Calculated properties

* Al2SeSCl2 (Pm): r²SCAN+D3(BJ) atomic volume 24.5 Å³/atom
* Li2MgCl4 (Cmmm): HSE06 hybrid DFT effective mass of electrons 0.40 m_0
* CaF2 (Fm-3m): r2SCAN meta-GGA G_VRH 44.74 GPa, modulus of elasticity (Hill average) 115.3 GPa, elastic tensor component C11 171.2 GPa, elastic tensor component C12 50.65 GPa, elastic tensor component C44 36.61 GPa, polycrystalline Poisson's ratio ν (Hill average) 0.288 [experiment: shear modulus = 42.5 GPa (fluorite), Young's modulus = 110.7 GPa (273.1 K, Hill average of single-crystal constants), C11 = 164 GPa (cubic, single crystal, 298 K), C12 = 43.98 GPa (single crystal, 298 K), C44 = 33.8 GPa (single crystal, 295.5 K), Poisson's ratio = 0.28 (single crystal, typical value)]
* Sn₂Ge₂STe₃ (R3m), +3% (0001) biaxial strain, out-of-plane dimension fixed: HSE06 hybrid DFT calculated Eg (direct) 0.964 eV
* CuHg₂GaS₄ (copper mercury gallium sulfide) (I4̄): HSE06 hybrid DFT calculated Eg (direct) 1.045 eV, harmonic average of the effective mass of holes over crystal directions 0.304 m_0
* InGa₅As₆ (indium gallium arsenide) (P31m), ε_[112̄0] = -1.5%, uniaxial: r2SCAN meta-GGA E_strained − E_unstrained 1.913 meV per atom, uniaxial tensile stress (negative in compression) -1.728 GPa
* InGaAl3N5 (Imm2): TASK effective mass of electrons 0.29 m_0
* Co₂PtNiSi₂ (cobalt platinum nickel silicide) (P4̄m2): HISS atomic volume 12.4 Å³/atom
* ordered NbAs₀.₂₅P₀.₇₅ (Pmm2), under biaxial strain of -3% in the (001) plane: HSE06 hybrid DFT density of electronic states g(E) within roughly 0.2 eV on either side of the Fermi level 0.111 states/eV per atom, E_strained − E_unstrained 35.81 meV per atom, half-trace of the in-plane stress tensor (compression negative) -12.01 GPa
* MgNiZn intermetallic (Imma): optB86b-vdW atomic volume 14.3 Å³/atom
* ZrCo₃B (zirconium cobalt boride) (Pm3̄m): BEEF-vdW formation energy per atom -0.38 eV atom⁻¹
* ordered Pd₅Zn₀.₅Hg₀.₅ (C2/m): HISS atomic volume 15.2 Å³/atom
* B2 ScPt (Pm-3m): DFT (PBEsol) ρ 11.51 g/cc, mean nearest-neighbor separation 2.823 Å, cell length a 3.260 Å, average of the 8 shortest interatomic distances from the Pt site 2.823 Å [experiment: a = 3.27 Å (CsCl type)]
* V₄Cr intermetallic (I4/m): SevenNet-l3i5 (machine-learned potential) lowest q = 0 optical phonon frequency ν_opt (minus sign if imaginary) 122.6 cm⁻¹
* Zr₄W intermetallic (I4/m), keeping the Ti₄W lattice: DFT (PBEsol) (remark: without LO-TO splitting) highest Γ-point phonon frequency 244 cm⁻¹
* NbW₄ intermetallic (I4/mmm): SevenNet-0 (machine-learned potential) G_VRH 31.40 GPa, modulus of elasticity (Hill average) 90.28 GPa, elastic tensor component C11 315.5 GPa, elastic tensor component C12 234.8 GPa, elastic tensor component C13 209.6 GPa, elastic tensor component C33 259.3 GPa